DFT results

RPBE//rev-vdW-DF2 gives the reaction Ni(EtCp)2* → Ni(cyclo[C(CHCH3)CHCHCHCH])(EtCp)* + H* on Ni(111) (remark: this method puts whole depositions too far uphill) a ΔE_rxn (species adsorbed separately) of -0.08 eV.